Ni3Fe (P4/mmm) (under +2.4% of biaxial strain in the (001) plane) was studied in WC, where its density of states within about 0.4 eV of the Fermi level equals 0.827 states/eV per atom, its spin polarisation near the Fermi level equals -58.97 % and its largest spin moment on one atom equals 2.893 μB. Experiment gives unstrained Ni3Fe (Pm-3m) an ordered moment of 3 μB (for Fe, ordered alloy, approximate value, neutron scattering).

trigonal CdMnTe2 (P312) was studied in DFT (PBE) (remark: not the ground state), where its density of states within about 0.4 eV of the Fermi level equals 0.367 states/eV per atom, its spin polarisation near the Fermi level equals 1.76 % and its largest spin moment on one atom equals 4.260 μB.